Calculations on trigonal Ga3AsSb2 [P3m1] (on the lattice of Al3AsSb2) with DFT (LDA) yield an electronic density of states near the Fermi level (within about 0.2 eV) of 0.037 states/eV per atom.
Calculations on cubic Hf2IrCu [Fm-3m] with PBEsol+SOC yield an electronic density of states near the Fermi level (within about 0.2 eV) of 0.683 states/eV per atom.
Calculations on hexagonal Pd2Si3 [P6_3/mmc] with DFT (LDA) yield an electronic density of states near the Fermi level (within about 0.2 eV) of 0.268 states/eV per atom.
Calculations on ZnPt2Si2 [C2/m] (on the lattice of MgPt2Si2) with DFT (PBEsol) yield an electronic density of states near the Fermi level (within about 0.2 eV) of 0.349 states/eV per atom, a Drude ħω_p (rms average over x, y and z) of 4.393 eV and a bulk resistivity × MFP, directional mean of 15.69 10⁻¹⁶ Ω m².
Calculations on cubic Mn2CoSn [F-43m] (+2% biaxial strain in the (111) plane) with hybrid DFT (HSE06) yield an electronic density of states near the Fermi level (within about 0.2 eV) of 0.659 states/eV per atom, a strain energy of 8.130 meV atom⁻¹ and an avg. in-plane stress (+ = tension) of 2.925 GPa.
Calculations on V2Se3 [R-3c] with rSCAN (remark: not the ground state; doubtful) yield an electronic density of states near the Fermi level (within about 0.2 eV) of 0.837 states/eV per atom.
Calculations on orthorhombic Mo2In3Sb [Fmm2] with AM05 yield an electronic density of states near the Fermi level (within about 0.2 eV) of 0.460 states/eV per atom.
With DFT (PBEsol), we obtain for YTaGa [P4/nmm] an electronic density of states near the Fermi level (within about 0.2 eV) of 0.755 states/eV per atom, a Voigt–Reuss–Hill shear modulus of 41.51 GPa, an E_Hill of 108.7 GPa, an elastic stiffness constant C11 of 136.9 GPa, an elastic stiffness constant C12 of 115.3 GPa and an elastic stiffness constant C13 of 51.91 GPa.